Al3Sc (scandium trialuminide) [Pm-3m], randomly placed Ag atoms on Al sites, concentration 16% on the aluminum sublattice, 12.0 per 100 sites overall, frozen ions, orientationally averaged / r2SCAN + Kubo-Greenwood on PBEsol geometries / residual electrical resistivity 64.3 μΩ-cm / residual resistivity per unit defect concentration 5.3 μΩ cm per % of sites